Calculated properties

DFT-PBEsol gives grain-boundary Cl in fcc Au, S11 (113)[1-10] symmetric tilt boundary (one solute atom per 0.71 nm²) (remark: the same calculation in r2SCAN missed its lab check) a solute segregation energy to the lowest-energy site from a substitutional site in bulk Au (negative if bound) of -0.36 eV.
RPBE ΔSCF on r²SCAN+rVV10 geometries gives a C atom (in C8H13Pt; bonded to 3 H and Pt; one of 2 alike) of the adsorbed product of the step Pt(MeCp)Me3 → Pt(MeCp)Me2* + Me* on clean Cu(111) (coverage 1.14 per nm²) (remark: not checked against measurements; the product may have lower forms) a C 1s XPS chemical shift vs. C bonded to 3 H and Pt in gas-phase (MeCp)PtMe3 (adsorbate-free surface work function added) of -0.73 eV.
LAK + defect scattering theory gives interstitial N neighboring an Al vacancy in orthorhombic TiAl2 [Cmmm] (vacancy on the 4j Al site, with the a axis shorter than b) (remark: not checked against measurements) a Δρ0,avg/c in the dilute limit of 33.9 μΩ cm per at.%.
r²SCAN on HSE06 geometries gives a Zn atom occupying a Ga lattice site neighboring a Zr atom occupying a Ga lattice site in β-Ga2O3 (charge +1, spin 1/2, on the Ga site with 4 O at a mean 1.84 Å and the Ga site with 6 O at a mean 2.00 Å, about C1 symmetry, nucleus: O with 3 Ga at 1.87 to 2.03 Å, 2.38 Å from the atom with the most spin) an oxygen-17 quadrupole coupling constant (QCC) of 0.73 MHz and a spin-up minus spin-down electron count in the atom's Voronoi cell of 0.271 electrons.
HSE06 on r²SCAN geometries predicts that an O atom (bonded to 1 In and 3 Zn; 3.08 Å from the defect) at an O vacancy holding one H (charge -1; as H on metal; the missing O was bonded to 1 In and 2 Zn; nearest metals Zn at 1.8 Å, In at 2.4 Å, Zn at 2.4 Å, In at 3.4 Å and Zn at 3.7 Å) in amorphous In-Zn oxide (In:Zn = 1:1) (remark: such values missed their lab check; a learned potential made the glass; it may ionize in a larger cell; metals trap two of the electrons, and in HSE06 such forms are almost never as stable as charge +1) has a ¹⁷O quadrupolar coupling constant C_Q of -2.58 MHz.
r²SCAN ΔSCF on r²SCAN+rVV10 geometries gives a Cl atom (in Cl2Ge; bonded to Ge, and to Ta of the surface; one of 2 alike) of reacted GeCl4 (split into Cl2Ge (on Ta) and 2 × Cl (on Ta)) on bare cubic TaN(100), distorted (coverage 0.65 per nm²) (remark: its lab check passed, but had no case like this; the thin slab distorts; the surface is metastable, as it has a lower form; the slab is probably too thin, so it may be 0.4 eV off; other products may be lower) an EB(Cl 2p3/2) (EF = 0, calibrated to one experimental line) of 198.90 eV.
HSE06-D3(BJ)//r²SCAN+rVV10 gives the reaction Si-O-H* + ZrCl4 → Si-O-ZrCl3* + HCl (next cycle's ligand exchange; following O-H* + SiCl4 → O-SiCl3* + HCl and then O-SiCl3* + H2O → O-SiCl2(OH)* + HCl and then O-SiCl2(OH)* + H2O → O-SiCl(OH)2* + HCl and then O-SiCl(OH)2* + H2O → O-Si(OH)3* + HCl; the grafted Si is bonded to one O of the surface) on α-cristobalite SiO2(101) with 4.9 single silanols per nm² (1.63 nm² cell) a vacuum-referenced LUMO level of the slab after the step and desorption of any gaseous product of -2.86 eV.
RPBE ΔSCF on r²SCAN+rVV10 geometries predicts that a surface Al atom (bonded to 9 Al, and to N of the adsorbate; 0.1 Å above the adsorbate-free surface's top heavy atom; one of 2 alike) beside reacted NO (split into N (on Al) and O (on Al)) on clean Al(111) (coverage 0.91 per nm²) (remark: its lab check passed, but had no case like this; other products may be lower) has an EB(Al 2p3/2) (EF = 0, calibrated to one experimental line) of 72.70 eV and an Al 2p3/2 core-level shift with respect to the substrate line of 0.05 eV.
DFT-r2SCAN gives an O atom (bonded to 2 In and 1 Ga; 2.83 Å from the defect) at an O vacancy holding one H (charge -1; as H on metal; the missing O was bonded to 1 In and 2 Ga; nearest metals Ga at 1.7 Å, In at 2.0 Å, Ga at 3.0 Å, Ga at 3.5 Å and Ga at 3.5 Å) in amorphous In-Ga-O with In:Ga = 1:1 (remark: not checked against measurements; a learned potential made the glass; it may ionize in a larger cell; metals trap two of the electrons, and in HSE06 such forms are almost never as stable as charge +1; includes a lasting rearrangement of the glass; without the cell's charged background, about 0.2 eV higher per unit of positive charge; with the core hole its sign may differ) an initial-state O 1s binding energy relative to the average for oxygen in the defect-free film of 0.21 eV and an O 1s BE shift (initial state only, same atom, defective minus pristine) of -0.03 eV.
LAK with a full core hole on r²SCAN geometries gives an O atom (neighbours Ga at 1.92 Å (which has 4 O), Zn at 1.99 Å (4 O), Zn at 2.00 Å (4 O), Zn at 2.01 Å (4 O)) in amorphous Ga-Zn oxide (Ga:Zn = 1:2) (defect-free, quenched sample 7, 1 eV broadening, energy scale calibrated to ZnO's measured peak) (remark: such values missed their lab check; a learned potential made the glass) an E_onset (O K-edge, σ = 0.25 Mb) of 532.40 eV, an O K-edge XAS centroid (528–548 eV) of 538.80 eV, a 1st peak energy in O K-XANES (of 4 peaks) of 534.4 eV, a position of the 2nd of 4 oxygen K-edge absorption peaks of 537.1 eV, an energy position of peak 3 of 4 in the O K-edge absorption spectrum of 540.7 eV and a X-ray absorption peak energy Ep (O K edge, 4th of 4 peaks) of 546.3 eV.
r²SCAN on r²SCAN+rVV10 geometries predicts that a C atom (bonded to 3 H and N; one of 6 alike) of intact adsorbed Ta(NtBu)(NMe2)3 on hydroxylated α-Al2O3(0001) surface with 15.3 bridging OH groups per nm² (coverage 0.73 per nm²) has a net Bader charge of the carbon atom in the ground state of 0.32 e, a C Bader charge (core-hole state, incl. hole charge) of -0.77 e, a number of electrons gained by the adsorbate on core-hole formation from Bader analysis, which overestimates the charge transfer of 0.08 and a spread of initial-state C 1s binding-energy shifts over like sites (maximum minus minimum) of 0.44 eV.
HSE06 ΔSCF on r²SCAN geometries predicts that an Y atom occupying a Zr lattice site in zircon-type ZrSiO4 (charge -1, atom: O with 1 Si at 1.61 Å, 1 Zr at 2.19 Å and 1 Y at 2.23 Å, 2.2 Å from the defect) (remark: such values missed their lab check) has an O 1s binding energy shift with respect to the pristine bulk of -0.61 eV.
DFT-HSE06 predicts that O at an interstitial site in amorphous In-Zn oxide (In:Zn = 5:1 at. ratio) (at a site where it rests at charge 0 as a peroxide ion, with O bonded to Zn at 2.02 Å, Zn at 2.04 Å, In at 2.26 Å, and O bonded to In at 2.14 Å, In at 2.15 Å) (remark: a learned potential made the glass; not checked against measurements, and a related check on crystals missed; a single hole may be bound too weakly; one site in one model; includes a lasting rearrangement of the glass) has a (0/-1) charge transition level below the CBM of 0.75 eV, a (-1/-2) charge transition level below the CBM of 0.29 eV, a (0/-1) charge transition level above the VBM of 1.15 eV and a (-1/-2) charge transition level above the VBM of 1.62 eV.
DFT-PBEsol predicts that TiO2:Er,H (rutile, 1 Er_Ti + 1 H_i in 16 f.u.) (lowest arrangement found, stress-free, space group P1, the ideal rutile cell's axes a ≤ b, single domain at 0 K and fixed strain) (remark: the same calculation in r2SCAN+rVV10 missed its lab check; the rutile cell can't hold a distortion that may lower it; the cell is polar, so this may be a frozen ferroelectric's response; undoped rutile TiO2 comes out much too soft) has a directionally averaged static relative permittivity εr of 248, a static dielectric constant ε0 in the a direction of 180, a static dielectric constant along b of 238 and a c-axis static dielectric constant of 327.
LAK on r²SCAN geometries gives an O atom (bonded to 3 In; 1.93 Å from the defect) at interstitial H (charge +1; as a hydroxyl; nearest metals Ga at 2.4 Å, In at 2.6 Å, In at 2.7 Å, In at 2.8 Å and In at 3.1 Å) in amorphous In-Ga-O with In:Ga = 3:1 (remark: such values missed their lab check; a learned potential made the glass) a ¹⁷O quadrupolar coupling constant C_Q of 3.56 MHz.
DFT-r2SCAN gives a Br atom occupying a P lattice site in tetragonal AlInP2 [P-4m2] a nearest-neighbour Br–Al distance, charge state +2 of 2.70 Å, a bromine displacement from the lattice site in the +2 charge state of 0.01 Å, a nearest-neighbour Br–Al distance, charge state 0 of 2.46 Å and a bromine displacement from the lattice site in the 0 charge state of 0.94 Å.
DFT-r2SCAN gives the recoil ejection of GaCl from the surface of a-InGaZnO4 dosed with 7.7 HCl per nm², starting from the bare surface (kick along the outward normal to the group GaCl as a whole with ligands that it shared with its neighbours, which has 3 Ga-O, 1 Ga-Cl and 1 Cl-Zn bonds to the surface and whose Ga lies 4.11 Å below the highest atom, 1.16 nm² cell at 0 K) (remark: a learned potential made the glass) a ⟨d(Ga-O)⟩ to the surface before the kick of 1.90 Å, a gallium–chlorine bond length to the surface before the kick of 2.36 Å, a chlorine–zinc bond length to the surface before the kick of 2.58 Å, a pre-kick Ga-Cl bond length in the group of 2.26 Å, a Q_Bader(group) before recoil of 1.19 e and a QTAIM charge of the kicked Ga atom prior to the kick of 1.82 e.
LAK on r²SCAN geometries gives CdTe (F-43m) with I replacing 1.56% of the Te atoms (2.3×10²⁰ cm⁻³) (periodic array of neutral dopants, at the undoped r2SCAN+rVV10 lattice, no spin-orbit coupling) (remark: the same calculation in HSE06 missed its lab check) a calculated doping-induced band gap change between the host-like band edges of -0.008 eV.
rev-vdW-DF2 predicts that CH3 adsorbed on Si-terminated C54-TiSi2(111) precovered with 10.3 CH3 per nm² (1.36 nm² cell) (remark: the surface itself rearranges; the layer rearranges into a lower form than its reference; the layer has a lower arrangement that the search missed; may include a further rebuilding of the surface) has a shortest C–Si bond length between adsorbate and surface of 1.94 Å, a shortest C–Ti bond length between adsorbate and surface of 2.63 Å, a shortest H–Ti bond length between adsorbate and surface of 2.14 Å and a length of the longest C-H bond within the adsorbed species of 1.12 Å.
r²SCAN on r²SCAN+rVV10 geometries predicts that the reaction Al-O + NH3 → Al-NH2 + H-O of one molecule with one Al-O bond in vitreous LaAlO3 (at one 1.81 Å bond picked as typical, with the attacked Al bonded to 4 O, and the leaving O to 2 Al and 2 La at angles of 94°, 97° and 158° to the bond) (remark: barely checked against measurements; a learned potential made the glass; other bonds change too; probably about 0.2 eV too low, to judge by coupled cluster on molecules; the search is unsure in glasses with a metal; the attacked bond doesn't fully break) has a saddle-point energy (isolated molecule + pristine glass taken as zero) of 2.41 eV.
PBEsol on r²SCAN+rVV10 geometries gives a shorted capacitor of polar (Pca21) Hf0.5Zr0.5O2 (001) between Ti-ended TiN(111) electrodes (8 cation planes thick, ordered alloy, rock-salt TiN strained to fit the film, abrupt single-domain model, polarization counted from cubic fluorite, polarized from bottom to top, with one added H atom in the top electrode, one per 79 Å², neutral cell) (remark: not checked against measurements; the film became distorted at an interface) a defect formation energy of the additional H, from H2 at 0 K, without corrections of 1.90 eV.
DFT-r2SCAN predicts that Li_i at a pure-edge threading dislocation with b = 1/3⟨11-20⟩ in hexagonal AlN [P63mc] (Burgers vector 1/3⟨11-20⟩, line along [0001], glide plane (1-100), core structure: 4 ring, one defect per 10.0 Å of line) (remark: this method missed its lab check in Si; the clean core has a lower form, which was corrected for; the core shifts or is rebuilt, so it depends on the defects' spacing) has a defect–dislocation binding energy at EF = EV + 0.56 eV, positive for attraction of 1.57 eV and a defect–dislocation binding energy at EF = EV + 3.09 eV, positive for attraction of 2.54 eV.
a mean-field microkinetic model on rev-vdW-DF2 (worse than guessing on published processes) gives molybdenum thermal ALD on the Mo(111) surface by alternating MoF6 and CH3OH pulses (doses: 10 Pa for 2 s then 100 Pa for 10 s, with 5 s purges) (remark: this model missed its lab check; saturation is unsure, as dense layers rebuild the surface; no growth of Mo, with solid C favoured; that may be false, as this functional puts deposition too far uphill; not yet steady) a net Mo atom uptake per ALD cycle at 400 °C of -0.037 atoms/nm².
DFT-r2SCAN predicts that near-interface H interstitial in HfO2/Ge(001) (0.4 Å into the Ge from interface 2, the lower (001) face of Ge against HfO2, bonded to 1 O at charge +1, bonded to 1 O at charge -1) (remark: one site in one model; includes a wider rearrangement of the stack; its rebonding leaves an atom further out short of a bond; the H stays a proton, with its electrons on the stack's own atoms; its depth differs with its charge; the same calculation in HSE06 missed its lab check) has a Hubbard U of the defect level, U_eff, with q = 0 as the middle charge state of -3.18 eV.
r²SCAN+rVV10 gives a surface Y atom (bonded to 5 O, and to 2 O of the adsorbate; 1.4 Å below the adsorbate-free surface's top heavy atom) beside reacted acetylacetone (enol) (split into C5H7O2 (on Y) and H (on O)) on Y2O3(111) (bixbyite, fluorinated, bridging F at 3.1 nm⁻²) (coverage 0.52 per nm²) (remark: other products may be lower) a shortest Y-O bond distance of 2.18 Å, a maximum Y–O bond length of 2.48 Å, a shortest Y(surface)–O(adsorbate) bond length of 2.30 Å and a maximum Y–O bond distance to the adsorbate of 2.59 Å.
r²SCAN+rVV10 predicts that the reaction W-O + H2S → W-SH + H-O of one molecule with one W-O bond in vitreous WO3 (at one 1.93 Å bond picked as typical, with the attacked W bonded to 6 O, and the leaving O to 2 W at an angle of 109° to the bond) (remark: this method missed its lab check on reaction energies; a learned potential made the glass; its cells are open ones, with large voids; the search is unsure in glasses with a metal; the attacked bond doesn't fully break) has an energy of reaction from the separated gas molecule and glass, negative when energetically favored of 0.05 eV.
HISS gives a Ga dangling bond with three N back-bonds plus an added Br atom near the interface between Si3N4 and the polar faces of GaN (0.6 Å into the GaN from interface 1, the Ga face, (0001), of GaN against Si3N4) (remark: one site in one model; a metastable level in HSE06; the glass itself may hold the carrier; a lower structure may be missing; the passivant also bonds to other atoms; the carrier is trapped on other atoms nearby; the same calculation in HSE06 missed its lab check) a (+1/0) charge transition level above the VBM of GaN of 0.98 eV.
PBEsol on HSE06 geometries gives F on O's site next to Y on Zr's site in monoclinic ZrO2 [P21/c] (charge -1, spin 1/2, on the O site with 3 Zr at a mean 2.09 Å, about C1 symmetry, nucleus: Zr with 7 O at 2.08 to 2.26 Å, 3.24 Å from the atom with the most spin) (remark: not checked against measurements) a CQ(⁹¹Zr) of -15.2 MHz.
ωB97X-D3(BJ) predicts that the gas-phase RuCl2(CO)2 + CH4 → RuH(CH3)Cl2(CO)2 oxidative addition transition state (singlet path, step 2 of 2) has a distance between the C and H atoms whose bond is broken in the reaction of 2.45 Å, a bond order (Mayer) of the C–H bond broken on going from reactants to products of 0.00, a ruthenium–carbon distance for the bond that the reaction forms of 2.07 Å, a Mayer bond order of the Ru–C bond formed in the reaction of 1.07, a ruthenium–hydrogen distance for the bond that the reaction forms of 1.57 Å and a Mayer bond order of the Ru–H bond formed in the reaction of 0.69.
a collision-limit estimate on CCSD(T)//PBE0-D3(BJ) gives the gas-phase reaction V(SiH3)Cl3 → VCl3 + SiH3 (remark: not checked against measurements; the program warned about an electronic state) a log10 of an upper bound on the high-pressure rate constant in s⁻¹ at 200 °C of 1.7, a log10 of an upper bound on the high-pressure rate constant in s⁻¹ at 300 °C of 4.6 and a log10 of an upper bound on the high-pressure rate constant in s⁻¹ at 400 °C of 6.6.
DD-PBE0 on HSE06 geometries gives Mn on Si's site in 3C-SiC [F-43m] (3C polytype, charge +1, spin 1, about Td symmetry, nucleus: Si with 4 C at 1.88 to 1.89 Å, 5.34 Å from the atom with the most spin, mean of 12 alike) (remark: may be spin-contaminated) a spin-up minus spin-down electron count in the atom's Voronoi cell of 0.000 electrons.
DFT-HSE06 predicts that Al at the Sn site of monolayer SnSe in its puckered, phosphorene-type phase (free-standing) (remark: the same atoms are lower as another defect; such values missed their lab check) has a (0/-1) charge transition level above the VBM of 1.17 eV, a (0/-1) charge transition level below the CBM of 0.43 eV and a vacuum-aligned ε(0/-1) of -3.61 eV.